hydroxylated m-HfO2(-111) (2.3 terminal OH/nm², 2.3 bridging OH/nm²), reaction BuSH → SBu* + H* (by S-H scission; BuSH = butanethiol), 10 Pa gas pressure, 1.31 nm² cell | transition-state theory on HSE06-D3(BJ)//r2SCAN+rVV10 (remark: r2SCAN+rVV10 missed its lab check on sticking probabilities; with estimated vibrations) | lg(k/s⁻¹) for the reaction starting from the adsorbed state, 250 °C 12.2